Simulation summary

DFT (LDA) run on In2AlP2Sb (I-4m2) finished: theoretical bandgap energy = 0.41 eV
GW (G0W0 from PBE) run on carbon (Fd-3m, #227), at 10 GPa finished: theoretical bandgap energy = 5.60 eV; vs lab value: C (diamond, Fd-3m) at ambient pressure: band gap = 5.4 eV (298 K)
DFT (LDA) run on Al3GaAs4 (P-43m, #215) finished: theoretical bandgap energy = 1.06 eV; vs lab value: Ga0.25Al0.75As (alloy, F-43m): band gap = 2.0 eV (300 K, indirect, Schottky barrier photoresponse)
GW (G0W0 from PBE) run on antiperovskite K3BrO, on the lattice of K3AuO finished: theoretical bandgap energy = 2.02 eV
DFT-HSE06 run on AlScN2 (P3m1, #156), -1.2% biaxial strain in the (0001) plane finished: theoretical bandgap energy = 4.42 eV
HSE06@PBE run on cubic lithium antimonide, -0.5% uniaxial strain along [111] finished: theoretical bandgap energy = 1.20 eV; vs lab value: unstrained Li3Sb (β, Fm-3m): band gap = 1.25 eV
vdW-DF run on ReNb (Cmme, #67) finished: theoretical bandgap energy = 0.00 eV; vs lab value: ReNb (phase not stated): band gap = 0 eV (a metal, no gap)
HSE06@PBE run on wurtzite boron phosphide (P63mc, #186) finished: theoretical bandgap energy = 1.67 eV; vs lab value: BP (F-43m): band gap = 2.0 eV (298 K)
GW (G0W0 from PBE) run on B1 cesium fluoride, at 2 GPa finished: theoretical bandgap energy = 8.37 eV; vs lab value: CsF (Fm-3m) at ambient pressure: band gap = 9.8 eV (single crystal, direct)
r²SCAN+D3(BJ) run on berndtite (tin disulfide) (P-3m1, #164), -1.5% biaxial strain in the (0001) plane finished: theoretical bandgap energy = 1.84 eV; vs lab value: SnS2 (P-3m1): band gap = 2.2 eV (n-type)
DFT (LDA) run on silver antimony telluride (R-3m, #166) finished: theoretical bandgap energy = 0.00 eV; vs lab value: AgSbTe2 (Fm-3m): band gap = 0.01 eV (very narrow gap, indirect)
DFT-PBEsol run on wurtzite CdS (P63mc), +1.5% biaxial strain in the (0001) plane finished: theoretical bandgap energy = 1.06 eV; vs lab value: unstrained CdS (P63mc): band gap = 2.42 eV (bulk)